First-principles data

[harmonic transition-state theory on RPBE//rev-vdW-DF2] reaction Ir(EtCp)(chd)* → Ir(chd)* + (EtCp)* on Ir(111) precovered with 7.4 O per nm², 1.61 nm² cell, chd: 1,3-cyclohexadiene (remark: includes a transfer of charge that depends on the cell, and is probably overstated; an adsorbed state may be short-lived; only an estimate, as no saddle converged; may be too fast, as any rise to the separated fragments isn't counted; the reactant is unbound in this method, so this means little): log10 of the forward rate coefficient in s⁻¹ at 200 °C = -7.6, log10 of the forward rate coefficient in s⁻¹ at 300 °C = -4.3, log10 of the forward rate coefficient in s⁻¹ at 400 °C = -2.0